formula  system  functional  remark  share of the named motion in the band [%]
α-cristobalite SiO2(101) surface with 4.9 single silanol groups per nm²  band of the torsion of OH bonded to Hf (one mode per cell) at the reacting site before the step Hf-O-H* + SiCl4 → Hf-O-SiCl3* + HCl (earlier: HfCl4 binds at O-H and loses Cl as HCl, then H2O replaces the grafted group's Cl with OH, releasing HCl (three times)), in-plane cell area of 1.6 nm²  r2SCAN+rVV10  less sure, as it couples to atoms that were held  79
adsorbate-free Si(001)-(2x1)  band of the wag of SiH2 bonded to Ge and Si (one mode per cell) at the reacting site after the step Si2H6(g) → Si2H5* + H* (at neighbouring atoms of two dimers in one row (bare Si and bare Ge)), in-plane cell area of 2.4 nm²  r2SCAN+rVV10  the product may have lower forms  73